transition-state theory on optB88-vdW//r²SCAN+rVV10 gives the reaction HfCp(NMe2)3 → C11H22HfN3* + H* (by C-H scission; HfCp(NMe2)3 = (cyclopentadienyl)tris(dimethylamido)hafnium) at a full inhibitor layer of pivalic acid (bound by tBuCOOH → C5H9O2* + ½ H2; 3.4 per nm²), less one molecule per cell, on clean Cu(111) (at a gas pressure of 10 Pa, in a 1.48 nm² simulation cell) (remark: not checked against measurements; an unconfirmed saddle; the inhibitors move aside, over an unknown barrier; with estimated vibrations) a Arrhenius activation energy of the reaction from the adsorbed state (250 °C) of 1.58 eV, a log10 of the rate constant of the reaction from the adsorbed state in s⁻¹ (250 °C) of -2.5, a log10 of the reverse rate constant in s⁻¹ (250 °C) of 6.1 and a log10 of the reaction probability per collision (250 °C) of -9.3.
transition-state theory on HSE06-D3(BJ)//r²SCAN+rVV10 predicts that the reaction O-H* + Ru(EtCp)2 → O-Ru(EtCp)* + EtCpH (Ru(EtCp)2 = bis(ethylcyclopentadienyl)ruthenium) at a full inhibitor layer of acetic acid (bound by AcOH + OH* → C2H3O2* + H2O; 3.4 per nm²) on amorphous WO3 with 4.1 × 10¹⁴ OH/cm² (model of W native oxide) (at a gas pressure of 10 Pa, in a 1.46 nm² simulation cell) (remark: not checked against measurements; from a constrained structure, not a true saddle; its electronic state is in doubt; one patch of a glass that a learned potential made; with estimated vibrations) has a Arrhenius activation energy of the reaction from the adsorbed state (250 °C) of 3.50 eV, a log10 of the rate constant of the reaction from the adsorbed state in s⁻¹ (250 °C) of -20.5 and a log10 of the reaction probability per collision (250 °C) of -30.9.
transition-state theory on optB88-vdW//r²SCAN+rVV10 predicts that the reaction Ru(EtCp)2 → C14H17Ru* + H* (by C-H scission, and then H2O leaves to the gas; Ru(EtCp)2 = bis(ethylcyclopentadienyl)ruthenium) at a full inhibitor layer of acetylacetone (enol) (bound by Hacac + OH* → C5H7O2* + H2O; 2.8 per nm²), less one molecule per cell, on (0001) surface of wurtzite CoO bearing 5.7 bridging OH groups per square nanometre, representing cobalt native oxide (at a gas pressure of 10 Pa, in a 1.40 nm² simulation cell) (remark: not checked against measurements; an unconfirmed saddle; this method nearly closes the oxide's gap; with estimated vibrations) has a Arrhenius activation energy of the reaction from the adsorbed state (250 °C) of 1.11 eV, a log10 of the rate constant of the reaction from the adsorbed state in s⁻¹ (250 °C) of 2.1, a log10 of the reverse rate constant in s⁻¹ (250 °C) of 12.1 and a log10 of the reaction probability per collision (250 °C) of -8.8.
transition-state theory on optB88-vdW//r²SCAN+rVV10 predicts that the reaction MoCp2H2 → C10H11Mo* + H* (by C-H scission; MoCp2H2 = bis(cyclopentadienyl)dihydridomolybdenum) at a full inhibitor layer of acetylacetone (enol) (bound by Hacac → C5H7O2* + ½ H2; 3.3 per nm²) on bare Mo(110) (1.54 nm² cell, gas at 10 Pa) (remark: not checked against measurements; a higher saddle may lie on the way; with estimated vibrations) has a Arrhenius activation energy of the reaction from the adsorbed state (250 °C) of 3.58 eV, a log10 of the rate constant of the reaction from the adsorbed state in s⁻¹ (250 °C) of -22.6 and a log10 of the reaction probability per collision (250 °C) of -33.7.
transition-state theory on HSE06-D3(BJ)//r²SCAN+rVV10 predicts that the reaction NH2* + aniline → NHPh* + NH3 on amorphous Si2N2O surface terminated with 1.7 NH2, 3.4 OH and 3.4 NH groups per nm² (at a gas pressure of 10 Pa, in a 1.18 nm² simulation cell) (remark: r2SCAN+rVV10 missed its lab check on sticking probabilities; a lower path may exist; its edge-sharing tetrahedra may be unusually reactive; one patch of a glass that a learned potential made; the slab has a lower form) has a Arrhenius activation energy of the reaction from the adsorbed state (250 °C) of 1.56 eV, a log10 of the rate constant of the reaction from the adsorbed state in s⁻¹ (250 °C) of -3.7, a log10 of the reverse rate constant in s⁻¹ (250 °C) of -2.2 and a log10 of the reaction probability per collision (250 °C) of -13.2.
transition-state theory on optB88-vdW//r²SCAN+rVV10 gives the reaction O-H* + LaCp3 → O-La(C5H5)2* + CpH (LaCp3 = tris(cyclopentadienyl)lanthanum) on amorphous SiO2 with 4.1 OH per nm² (1.45 nm² cell, gas at 10 Pa) (remark: r2SCAN+rVV10 missed its lab check on sticking probabilities; one patch of a glass that a learned potential made; the slab has a lower form) a Arrhenius activation energy of the reaction from the adsorbed state (250 °C) of 0.50 eV, a log10 of the rate constant of the reaction from the adsorbed state in s⁻¹ (250 °C) of 7.6, a log10 of the reverse rate constant in s⁻¹ (250 °C) of 5.3 and a log10 of the reaction probability per collision (250 °C) of 0.0.
transition-state theory on rev-vdW-DF2//r²SCAN+rVV10 predicts that the reaction PH2(tBu) → C4H10P* + H* (by P-H scission, with the H going to the surface's N, opening one of the surface's Si-N bonds; PH2(tBu) = (tert-butyl)phosphine) on non-crystalline Si3N4 with 4.3 surface NH2 and 4.3 surface NH per square nanometer (at a gas pressure of 10 Pa, in a 1.16 nm² simulation cell) (remark: this method missed its lab check on sticking probabilities; its edge-sharing tetrahedra may be unusually reactive; one patch of a glass that a learned potential made; the slab has a lower form) has a Arrhenius activation energy of the reaction from the adsorbed state (250 °C) of 1.69 eV, a log10 of the rate constant of the reaction from the adsorbed state in s⁻¹ (250 °C) of -4.9, a log10 of the reverse rate constant in s⁻¹ (250 °C) of 4.9 and a log10 of the forward rate per site in s⁻¹, ignoring the reverse reaction (250 °C) of -13.3.
transition-state theory on rev-vdW-DF2//r²SCAN+rVV10 predicts that the reaction [C4H10O3P]* + Ru(chd)(CO)3 → [C4H10O3P]Ru(chd)(CO)2* + CO (Ru(chd)(CO)3 = tricarbonyl(1,3-cyclohexadiene)ruthenium) at a full inhibitor layer of butylphosphonic acid (bound by BuPO3H2 → PC4H10O3* + ½ H2; 5.6 per nm²) on clean TiN (100) facet (at a gas pressure of 10 Pa, in a 1.78 nm² simulation cell) (remark: not checked against measurements; from a constrained structure, not a true saddle; its electronic state is in doubt; with estimated vibrations) has a Arrhenius activation energy of the reaction from the adsorbed state (250 °C) of 8.33 eV and a log10 of the rate constant of the reaction from the adsorbed state in s⁻¹ (250 °C) of -68.9.
transition-state theory on r²SCAN+rVV10 predicts that the reaction Hf(NMe2)4 → C8H23HfN4* + H* (by C-H scission; Hf(NMe2)4 = tetrakis(dimethylamido)hafnium) at a full inhibitor layer of 1,2-ethanedithiol (bound by ethanedithiol → C2H4* + 2 S* + H2; 2.0 per nm²), less one molecule per cell, on bare W(110) (1.48 nm² cell, gas at 10 Pa) (remark: not checked against measurements; with estimated vibrations) has a Arrhenius activation energy of the reaction from the adsorbed state (250 °C) of 0.22 eV, a log10 of the prefactor of the reaction from the adsorbed state in s⁻¹ (250 °C) of 13.1, a log10 of the rate constant of the reaction from the adsorbed state in s⁻¹ (250 °C) of 11.0, a log10 of the reverse rate constant in s⁻¹ (250 °C) of 8.5 and a log10 of the reaction probability per collision (250 °C) of 0.0.
transition-state theory on optB88-vdW//r²SCAN+rVV10 gives the reaction Ru(tmm)(CO)3 → Ru(tmm)(CO)2* + CO (Ru(tmm)(CO)3 = tricarbonyl(trimethylenemethane)ruthenium) on amorphous Al2O3 film surface with an areal OH density of 7.2/nm² (at a gas pressure of 10 Pa, in a 1.11 nm² simulation cell) (remark: r2SCAN+rVV10 missed its lab check on sticking probabilities; a lower path may exist; one patch of a glass that a learned potential made; the slab has a lower form) a Arrhenius activation energy of the reaction from the adsorbed state (250 °C) of 1.45 eV, a log10 of the rate constant of the reaction from the adsorbed state in s⁻¹ (250 °C) of -0.8, a log10 of the reverse rate constant in s⁻¹ (250 °C) of 8.0 and a log10 of the reaction probability per collision (250 °C) of -10.6.
transition-state theory on r²SCAN+rVV10 predicts that the reaction HfI4 → HfI3* + I* at a full inhibitor layer of aniline (bound by aniline → C6H6N* + ½ H2; 1.9 per nm²), less one molecule per cell, on clean Ru(0001) (at a gas pressure of 10 Pa, in a 1.57 nm² simulation cell) (remark: not checked against measurements; other bonds change too; with estimated vibrations) has a Arrhenius activation energy of the reaction from the adsorbed state (250 °C) of 0.11 eV, a log10 of the prefactor of the reaction from the adsorbed state in s⁻¹ (250 °C) of 13.1, a log10 of the rate constant of the reaction from the adsorbed state in s⁻¹ (250 °C) of 12.0, a log10 of the reverse rate constant in s⁻¹ (250 °C) of 11.3 and a log10 of the forward rate per site in s⁻¹, ignoring the reverse reaction (250 °C) of 3.9.
transition-state theory on HSE06-D3(BJ)//r²SCAN+rVV10 predicts that the reaction O-H* + Hf(NMe2)4 → O-Hf(NMe2)3* + HNMe2 (Hf(NMe2)4 = tetrakis(dimethylamido)hafnium) at a full inhibitor layer of acetylacetone (enol) (bound by Hacac + OH* → C5H7O2* + H2O; 2.0 per nm²), less one molecule per cell, on amorphous TiO2 film surface with an areal OH density of 4.1/nm² (at a gas pressure of 10 Pa, in a 1.46 nm² simulation cell) (remark: not checked against measurements; one patch of a glass that a learned potential made; with estimated vibrations) has a Arrhenius activation energy of the reaction from the adsorbed state (250 °C) of 0.58 eV, a log10 of the rate constant of the reaction from the adsorbed state in s⁻¹ (250 °C) of 7.5, a log10 of the reverse rate constant in s⁻¹ (250 °C) of 1.6 and a log10 of the reaction probability per collision (250 °C) of -0.1.
transition-state theory on ωB97M-V//r²SCAN+rVV10 predicts that the reaction C6H13S* + H2O → HexSH + OH* at a full inhibitor layer of hexanethiol (bound by HexSH + OH* → C6H13S* + H2O; 4.2 per nm²) on amorphous HfO2 with 6.7 OH per nm² (1.19 nm² cell, gas at 10 Pa) (remark: r2SCAN+rVV10 missed its lab check on layers' densities and losses; one patch of a glass that a learned potential made) has a Arrhenius activation energy of the reaction from the adsorbed state (250 °C) of 1.08 eV, a log10 of the rate constant of the reaction from the adsorbed state in s⁻¹ (250 °C) of 2.7, a log10 of the reverse rate constant in s⁻¹ (250 °C) of 12.2 and a log10 of the reaction probability per collision (250 °C) of -7.0.